* reaction Cu(P(CH3)3)(Cp)* → Cu(P(CH3)3)* + (Cp)* on Al-terminated θ-CuAl2(001) precovered with 16.4 H per nm², lateral cell area: 1.83 nm²: optB88-vdW//rev-vdW-DF2 (remark: the same calculation in rev-vdW-DF2 missed its lab check on clean surfaces' barriers; the saddle has no imaginary mode on a rigid slab; the surface itself rearranges; may include a further rebuilding of the surface; any barrier to entering the layer is left out) energy of the transition state relative to the gas-phase reactant -0.78 eV
* bare ruthenium (0001) substrate, band of the Ru-C stretch of CH bonded to two C and Ru (mixed with the skeletal bend at CH bonded to two C and Ru; one mode per cell) at the reacting site before the step C5H5* → C5H4* + H* (earlier: Cp is adsorbed alone), A_cell = 1.0 nm²: PBEsol (remark: not checked against measurements) infrared intensity (per cell, field normal to the surface) 0.0 km/mol
* 4H-SiC [P63mc], S on C's site next to Ti on Si's site, 4H polytype, charge +1, spin 1/2, on the quasi-cubic site of C and the quasi-cubic site of Si, about Cs symmetry, nucleus: Ti with 4 C at 1.97 to 2.40 Å, 1 S at 2.39 Å and 1 Si at 2.64 Å, part of the defect and with the most spin: PBEsol on HSE06 geometries (remark: transition-metal guests' couplings missed their lab check; not fully relaxed; the orbital term is left out, and may be large) axial ⁴⁷Ti hyperfine coupling b (A∥ = a + 2b) 8.61 MHz
* fluorinated monoclinic ZrO2(001), with 7.5 bridging F per nm², after replacing 1.9 O per nm² by 2 F each, 1.07 nm² cell: r2SCAN+rVV10 (remark: a rebuilt layer, which a real surface needn't reach) highest occupied level of the slab's upper half (relative to vacuum) -8.91 eV, lowest unoccupied level of the slab's upper half (relative to vacuum) -4.38 eV